[HSE06 hybrid DFT] titanium trisulphide in P21/m, No. 11, Pt at the S position (site 1 of 3), 1/24 substitution (remark: doubtful: it includes the strain energy of another functional's geometry): substitutional energy = 0.86 eV
[HSE06 hybrid DFT] (010) NaHgSe surface in C2/m, No. 12, 13.4 Å thick film: avg. NN distance rNN = 2.610 angstrom, z_max − z_min of the slab's atomic positions = 10.76 angstrom, minimum nearest-neighbour distance = 2.466 angstrom
[vdW-DF-C09] PH4I in P4/nmm, No. 129, freestanding sheet, 3-layer-thick film: electron affinity (EA) = 3.18 eV
[DFT-LDA] (11-20) SrAgCu surface in P-6m2, No. 187, 11.2 Å thick film: work function Φ = 2.94 eV
[DFT (PBEsol)] SrZn2GaGe in Fmm2: volume per atom = 19.6 Å³ per atom
[vdW-DF3-opt2] Ba2GaAl4Si3 in P-4m2, neutral Ba vacancy, 30-atom cell, from the pure elements (remark: doubtful: it includes the strain energy of another functional's geometry): energy of formation = 2.50 eV
[PET-OMAD-S (machine-learned potential)] Sc2AlP3 in C222: heat of formation = -0.77 eV per atom
[HSE06 hybrid DFT] Al2Ga4P5As in P1, No. 1: bulk modulus B0 = 86 GPa
[DFT (PBEsol)] MoGa3 in P42/mnm, No. 136, neutral Ga on the Mo site, 32-atom supercell, Ga-rich conditions: energy of formation = 0.74 eV
[r2SCAN meta-GGA] Fe3Al2 in Fdd2, No. 43: average DOS within approximately ±0.2 eV of the Fermi level = 0.523 states/eV per atom, spin polarization P close to the Fermi level = -51.79 %, largest atomic spin magnetic moment = 2.486 Bohr magnetons
[PBEsol+DMFT] Mg2VO4 in Fd-3m, Li substituting for V, 12.5% Li: largest local d moment surviving at long times in the paramagnet = 0.974 Bohr magnetons, largest unscreened (instantaneous) d-shell local moment = 1.558 Bohr magnetons
[DFT (PBEsol)] Ta3AlC2 in P63/mmc, Bi substituting for Al, 1 in 8: average DOS within approximately ±0.4 eV of the Fermi level = 0.267 states/eV per atom